The reaction O-H* + Ru(C6H6)(chd) → O-Ru(chd)(C6H6·H)* (Ru(C6H6)(chd) = (benzene)(1,3-cyclohexadiene)ruthenium) on amorphous HfO2 with 6.7 OH/nm² (A = 1.19 nm² per cell) was studied in rev-vdW-DF2//r2SCAN+rVV10 (remark: r2SCAN+rVV10 missed its lab check on barriers; a lower path may exist; one patch of a glass that a learned potential made), where its activation barrier (from the adsorbed state) equals 1.82 eV and its transition-state energy (relative to the separated reactants) equals 0.80 eV.
The etch step (*NH)(*O)2SiF + HF(g) + H2O(g) → (*O)2SiF2···*NH2 + H2O(g) (HF adding across the Si-N back bond, with H2O as the proton's relay; NH in place of one of the site's O neighbours) on silanol-terminated alpha-cristobalite SiO2 (101) surface, 4.9 OH nm⁻², all single silanols (surface area of 1.63 nm² per cell) was studied in r2SCAN+rVV10 (remark: this method missed its lab check on barriers), where its activation barrier (from the adsorbed state) equals 0.88 eV, its transition-state energy (relative to the separated reactants) equals -0.41 eV and its reverse barrier (from the adsorbed products) equals 0.73 eV.